Simulation summary

r2SCAN predicts that tetragonal La2NiGa10 in I4/mmm has a density of states within about 0.4 eV of the Fermi level of 0.218 states/eV per atom.

r2SCAN gives orthorhombic Fe4Co3NiPt4 in Imm2 a density of states within about 0.4 eV of the Fermi level of 0.474 states/eV per atom, a spin polarisation near the Fermi level of -43.72 %, a largest spin moment on one atom of 3.183 μB and an energy of mixing from FeCoPt and FeNiPt in the P63/mmc structure of 1.523 meV/atom.

rev-vdW-DF2 gives a vanadium dopant on a Ta site in tetragonal TiTaCo2Al4 in P4mm (1 in every 4 substituted) a density of states within about 0.4 eV of the Fermi level of 0.713 states/eV per atom.

mBEEF gives tetragonal La2Pt4Ga3Si in P-4m2 a density of states within about 0.4 eV of the Fermi level of 0.526 states/eV per atom.

r²SCAN+SOC predicts that Si substituting for Ga in Nb10Ga6C in P-31m (1 in 12) has a density of states within about 0.4 eV of the Fermi level of 0.479 states/eV per atom.

rVV10 gives a neutral Bi vacancy in BiSb2Te4 in R-3m (28-atom cell) a density of states within about 0.4 eV of the Fermi level of 0.247 states/eV per atom.

PBEsol gives a Bi dopant on a Sn site in hexagonal Sc3RuCo2Sn3 in P-62m (1 in every 9 substituted) a density of states within about 0.4 eV of the Fermi level of 0.754 states/eV per atom, a spin polarisation near the Fermi level of -9.95 %, a net spin moment of the cell of 0.934 μB and a largest spin moment on one atom of 0.300 μB.

LAK predicts that a neutral Ti antisite on the Hf site (site 2 of 2) in orthorhombic Hf3TiC4 in Pmmm (calculated in a cell of 32 atoms) has a density of states within about 0.4 eV of the Fermi level of 0.120 states/eV per atom.

r2SCAN gives Ba2Al3 in P-1 a density of states within about 0.4 eV of the Fermi level of 0.553 states/eV per atom.

HISS predicts that a Ni dopant on an Al site in tetragonal MgLa3Al2 in P4/mmm (1 in every 8 substituted) has a density of states within about 0.4 eV of the Fermi level of 0.553 states/eV per atom.

r²SCAN+SOC gives tetragonal Sc6AlSn in P4/mmm a density of states within about 0.4 eV of the Fermi level of 1.431 states/eV per atom.

HSE12s predicts that tetragonal BaCaRh2Ge2 in P4mm has a density of states within about 0.4 eV of the Fermi level of 0.406 states/eV per atom.